{"compound": "Cu₂GeS₄Zn", "space_group": "P-42m", "method": "PBEsol", "volume per atom [Å3/atom]": 18}